Cu in Fm-3m, no. 225, atomic H_ads on the (111) face, close-packed A step (square microfacet), unreconstructed vicinal (557) surface, terrace width 12.4 Å, one H per 7.6 Å of step length / PBEsol (remark: not checked against measurements) / binding energy to the step (from its best terrace site to its best step site, positive if it gathers at steps): 0.07 eV / change in the step energy per length (on moving the H from the terrace to the step): -9 meV/Å / log10 of the ratio of its best step site's occupancy to its best terrace site's (dilute Boltzmann estimate at 25 °C): 1.1 / log10 of the ratio of its best step site's occupancy to its best terrace site's (dilute Boltzmann estimate at 200 °C): 0.7 / log10 of the ratio of its best step site's occupancy to its best terrace site's (dilute Boltzmann estimate at 400 °C): 0.5